First-principles data

3C-SiC:NV⁻ (2.1% C-13, 2.2% Si-29) with one back Sn at an applied strain of (0, 0, +1)% | r2SCAN hyperfine tensors in a cluster-correlation expansion | Ramsey time T2* 0.702 µs | Hahn-echo time T2 1.57 ms